DFT results

| crystal | case | functional | remark | result |
|---|---|---|---|---|
| methylated amorphous SiO₂ with 2.8 Si-CH₃/nm² and 1.4 OH/nm² (model of SiOCH) | reaction O-H* + SiH2I2 → O-SiHI2* + H2, A = 1.45 nm², P = 10 Pa | transition-state theory on rev-vdW-DF2//r2SCAN+rVV10 | this method missed its lab check on sticking probabilities; one patch of a glass that a learned potential made; the slab may have a lower form; with estimated vibrations | log10 of the net rate per site in s⁻¹ at 150 °C, ignoring competing reactions -12.9; log10 of the net rate per site in s⁻¹ at 250 °C, ignoring competing reactions -10.8; log10 of the net rate per site in s⁻¹ at 350 °C, ignoring competing reactions -9.4; log10 of the net rate per site in s⁻¹ at 450 °C, ignoring competing reactions -8.3 |
| O-deficient site (V_O) with 2 H added, close to the a-HfO₂/a-In₃GaZn₂O₈ interface | distance from interface 1 into the amorphous In₃GaZn₂O₈: 6.4 Å | TASK | one site in one model; the glass itself may hold the carrier; the passivant doesn't stay bonded at the defect; the same calculation in HSE06 missed its lab check | (+4/+2) charge transition level above the a-In₃GaZn₂O₈ VBM 1.47 eV |
| Zn adatom on bare GaN(101̄0) | - | transition-state theory on HSE06//r2SCAN+rVV10 with r2SCAN+rVV10's prefactor | the same calculation in r2SCAN+rVV10 missed its lab check on barriers | per-path rate constant for hopping in the lowest-barrier direction at 25 °C 460 s⁻¹; per-path rate constant for hopping in the lowest-barrier direction at 100 °C 58000 s⁻¹; per-path rate constant for hopping in the lowest-barrier direction at 250 °C 1.4e+07 s⁻¹; per-path rate constant for hopping in the lowest-barrier direction at 400 °C 3.1e+08 s⁻¹ |
| zinc-blende Ge₀.₅Si₀.₅ | Re substitutional on Si, ordered approximant, net defect charge -1 e | r2SCAN | - | off-center displacement of Re 0.00 Å |